Simulation summary

With PBE, we obtain for YGa2N3 in No. 156 a hole mass (harmonic mean over directions) of 2.448 m_e.

With rSCAN, we obtain for YScN2 in P4/mmm a hole mass (harmonic mean over directions) of 0.362 m_e, a shear modulus (Hill average) of 145.5 GPa, a Young's modulus (Hill average) of 347.3 GPa, an elastic constant C11 of 385.4 GPa and an elastic constant C12 of 80.48 GPa.

Calculations on SnSi3O8 in No. 65 (biaxial ε_∥ = +1%, (001) plane) with PBE yield a hole mass (harmonic mean over directions) of 1.439 m_e, an energy relative to the unstrained cell of 2.014 meV/atom and a mean in-plane stress, positive in tension of 3.710 GPa.

Calculations on SbAl5P3As3 in No. 8 with r²SCAN yield a hole mass (harmonic mean over directions) of 0.420 m_e.

Calculations on hexagonal diamond silicon (+4.5% biaxial strain parallel to (0001), zero out-of-plane strain) with SCC-DFTB (tight binding) yield a hole mass (harmonic mean over directions) of 0.095 m_e, an energy relative to the unstrained cell of 58.01 meV/atom and a mean in-plane stress, positive in tension of 9.282 GPa. Measurements on unstrained Si (Fd-3m) find a hole mass of 0.49 m_e (300 K).

Calculations on a sheet of CdZnF4 (+3.6% uniaxial strain along a shortest lattice vector, other dimensions held) with PW91 yield a hole mass (harmonic mean over directions) of 2.981 m_e.

With AM05, we obtain for PZT 50/50 (Pb2ZrTiO6) in No. 160 (uniaxially strained by -1% along [0001]) a hole mass (harmonic mean over directions) of 0.599 m_e.

With LDA, we obtain for SnSiO4 in C2 (+1.6% uniaxial strain along [010]) (remark: doubtful) a hole mass (harmonic mean over directions) of 4.913 m_e.

With PBEsol, we obtain for Ba2CaTi3O9 in No. 65 (remark: doubtful) a hole mass (harmonic mean over directions) of 1.162 m_e.

Calculations on Ge2Bi2Te5 in No. 8 with PBE (remark: doubtful: the gap is so narrow that the bands may be inverted) yield a hole mass (harmonic mean over directions) of 0.258 m_e.

With GFN1-xTB (tight binding), we obtain for beta-Si3N4 in P63/m (+3% shear strain between [1-100] and [11-20]) a hole mass (harmonic mean over directions) of 1.705 m_e, an energy relative to the unstrained cell of 2.548 meV/atom and a shear stress of 2.398 GPa.

With LDA, we obtain for K6TaNbO16 in No. 5 (remark: doubtful) a hole mass (harmonic mean over directions) of 3.972 m_e.